Simulation summary

N12 gives a molybdenum atom occupying a titanium lattice site in Ti₂Zn₅Sn in Pbam (sublattice concentration 1/8) (remark: doubtful: it includes the strain energy of another functional's geometry) a substitution energy of 0.87 eV.

rSCAN gives a hafnium atom occupying a calcium lattice site in CaMg₂Au₂ in I4/mmm (sublattice concentration 1/5) (remark: doubtful: it includes the strain energy of another functional's geometry) a substitution energy of 1.90 eV.

DFT (r2SCAN) predicts that B substituting for C (next to 4 Hf and 2 Zr) in Hf2Zr3C5 in C2/m (1 in 15) has a substitution energy of 1.35 eV.

BLYP gives Sn substituting for Ga (4-fold site) in Ga4VO8 in C2/m (1 in 8) (remark: doubtful: it includes the strain energy of another functional's geometry) a substitution energy of 2.72 eV.

r2SCAN+D3(BJ)-ATM gives an aluminum atom occupying a gallium lattice site (5-fold site) in SrAu₂Ga₂ in Cmme (sublattice concentration 1/12) a substitution energy of -0.16 eV.

rev-vdW-DF2 gives a tantalum atom occupying a titanium lattice site in TiPtS₄ in P-3m1 (sublattice concentration 1/4) a substitution energy of 0.78 eV.

hybrid DFT (HSE06) gives Lu substituting for Ba in Ba2LaNbO6 in C2/m (1 in 6) a substitution energy of 1.22 eV.

PET-OMat-S (machine-learned potential) predicts that a germanium atom occupying a silicon lattice site in Cu₄NiSi₂S₇ in P1 (sublattice concentration 1/4) has a substitution energy of 0.73 eV.

DFT (r2SCAN) predicts that a lithium atom occupying a niobium lattice site in A15 Nb₃Ge (sublattice concentration 1/24) has a substitution energy of 0.66 eV.

PET-OMat-S (machine-learned potential) predicts that a silicon atom occupying a germanium lattice site in Cu₂GeS₃ in Imm2 (sublattice concentration 1/5) has a substitution energy of -0.68 eV.

MACE-MPA-0+D3(BJ) (machine-learned potential) predicts that Cs substituting for K (site 1 of 2) in KSe in P-62m (1 in 18) has a substitution energy of 0.16 eV.

SevenNet-l3i5 (machine-learned potential) predicts that a copper atom occupying a palladium lattice site in U₂PdS₄ in Fdd2 (sublattice concentration 1/4) has a substitution energy of 0.68 eV.

SevenNet-0 (machine-learned potential) predicts that Au substituting for Ni in Ni3In in Pm-3m (1 in 24) has a substitution energy of 0.10 eV.

MACE-MPA-0 (machine-learned potential) gives a tungsten atom occupying a tantalum lattice site in TaNb₂AlB₈ in P6/mmm (sublattice concentration 1/4) a substitution energy of 1.57 eV.

hybrid DFT (HSE06) gives a platinum atom occupying a silver lattice site in Y₂RuAgC in P4/mmm (sublattice concentration 1/6) a substitution energy of -1.36 eV.

DFT (r2SCAN) gives a gold atom occupying a cobalt lattice site (site 1 of 3) in Hf₂Co₅B₄ in Fmmm (sublattice concentration 1/15) a substitution energy of 2.68 eV.

SOGGA gives a chromium atom occupying a platinum lattice site in fluorite-type PtAl₂ (sublattice concentration 1/8) (remark: doubtful: it includes the strain energy of another functional's geometry) a substitution energy of 4.59 eV.

DFT (r2SCAN) gives a selenium atom occupying a sulfur lattice site (site 1 of 2) in Sc₄S₃ in Cmmm (sublattice concentration 1/12) a substitution energy of 0.78 eV.

DFT (LDA) predicts that a fluorine atom occupying a sulfur lattice site in ordered Ti₂CS₀.₅Se₀.₅ in P-6m2 (sublattice concentration 1/4) (remark: doubtful: it includes the strain energy of another functional's geometry) has a substitution energy of -0.45 eV.

DFT-PBEsol predicts that Ag substituting for Ni in MgNi2Sb in Fm-3m (1 in 16) has a substitution energy of 0.94 eV.

hybrid DFT (HSE06) gives an antimony atom occupying an iron lattice site in cubic BaFeO₃ in Pm-3m (sublattice concentration 1/7) (remark: doubtful: it includes the strain energy of another functional's geometry) a substitution energy of -2.18 eV.

SOGGA gives an indium atom occupying an aluminum lattice site in PdAl₂ in Fm-3m (sublattice concentration 1/32) a substitution energy of 0.48 eV.

hybrid DFT (HSE06) predicts that As substituting for Ge in Ti5Ge2Bi in Fmmm (1 in 8) has a substitution energy of -0.91 eV.

r2SCAN+rVV10 gives a ruthenium atom occupying a magnesium lattice site in layered hexagonal MgMoN₂ (sublattice concentration 1/8) a substitution energy of 4.96 eV.

r2SCAN+SOC predicts that a cadmium atom occupying an aluminum lattice site (5-fold site) in BaZnAl₃ in I4mm (sublattice concentration 1/15) (remark: doubtful: it includes the strain energy of another functional's geometry) has a substitution energy of 0.19 eV.

r2SCAN+rVV10 gives Au substituting for As (6-fold site) in alpha-As2Te3 in C2/m (1 in 12) a substitution energy of 0.62 eV.

DFT (r2SCAN) gives a lead atom occupying a gallium lattice site (site 4 of 6) in a sheet of Ga₃SeS₂ (sublattice concentration 1/18) a substitution energy of 2.17 eV.

PET-MAD-S 1.6 (machine-learned potential) predicts that a niobium atom occupying a tantalum lattice site (next to 3 Ge, 5 Si, 2 Ta and 2 Ti) in ordered TaTi₃Si₂.₅Ge₁.₅ in Pm (sublattice concentration 1/4) has a substitution energy of -0.16 eV.

hybrid DFT (HSE06) gives a lead atom occupying a bismuth lattice site in UBi₂O₆ in P-3m1 (sublattice concentration 1/8) (remark: doubtful: it includes the strain energy of another functional's geometry) a substitution energy of 1.30 eV.

SCAN+rVV10 gives Ga substituting for Ge in TiIrGe in P-62c (1 in 12) (remark: doubtful: it includes the strain energy of another functional's geometry) a substitution energy of 0.00 eV.

r2SCAN+D3(BJ)-ATM predicts that a strontium atom occupying a calcium lattice site (site 1 of 3) in Ca₆Si₂O in P2₁/c (sublattice concentration 1/24) (remark: doubtful: it includes the strain energy of another functional's geometry) has a substitution energy of 0.31 eV.

DFT-PBEsol predicts that a boron atom occupying a nitrogen lattice site (site 2 of 3) in Ti₃VCN₃ in R3m (sublattice concentration 1/12) has a substitution energy of 2.07 eV.